DFT results

HSE06 gives Bi substituting for Sn (site 2 of 3) in La2PdCu3Sn4 (space group C222) (1 in 12) a DOS within ~0.4 eV of E_F of 0.345 states/eV per atom.
r2SCAN predicts that a Sn_Ta center (next to 5 Pd and 9 Ta) in tetragonal Ta5Pd2 (space group I4/mmm) (1 out of 25) has a DOS within ~0.4 eV of E_F of 0.811 states/eV per atom.
r2SCAN predicts that a H_i[0] center in rhombohedral Sr2PtPd3 (space group R-3m) (24-site supercell) has a DOS within ~0.4 eV of E_F of 0.422 states/eV per atom.
r2SCAN predicts that a neutral N vacancy in Ti4AlSiN2 (space group P-6m2) (32-atom cell) has a DOS within ~0.4 eV of E_F of 0.492 states/eV per atom.
HSE03 predicts that a V_W[0] center in tetragonal Ta4WRu3 (space group I4/mmm) (32-site supercell) has a DOS within ~0.4 eV of E_F of 0.563 states/eV per atom.
HSE06 predicts that a V_Br[0] center in hexagonal ruthenium(III) bromide (space group P6_3/mcm) (24-site supercell) (remark: doubtful: the run may have ended in a false, metastable or unconverged electronic or spin state) has a DOS within ~0.4 eV of E_F of 0.234 states/eV per atom.
r2SCAN+rVV10 gives Zn substituting for In in AuAg3In (space group R3m) (1 in 7) a DOS within ~0.4 eV of E_F of 0.298 states/eV per atom.
PBEsol predicts that an Al_In center (next to 4 N) in monoclinic In4N3As (space group Cm) (1 out of 16) has a DOS within ~0.4 eV of E_F of 0.100 states/eV per atom.
SG4 gives hexagonal BaFe2Al9 (space group P6/mmm) a DOS within ~0.4 eV of E_F of 0.591 states/eV per atom.
rVV10 predicts that a Pd_Sn center in tetragonal tin monoxide (1 out of 16) has a DOS within ~0.4 eV of E_F of 0.025 states/eV per atom.
r2SCAN+D3(BJ) gives HfTiTe4 (space group P-3m1) a DOS within ~0.4 eV of E_F of 0.369 states/eV per atom.
HSE06+D3(BJ) gives monoclinic Hf4S5Se2Te (space group Cm) (remark: doubtful: the average over energy may be far from the value at the Fermi level itself, and can even change the other way) a DOS within ~0.4 eV of E_F of 0.053 states/eV per atom.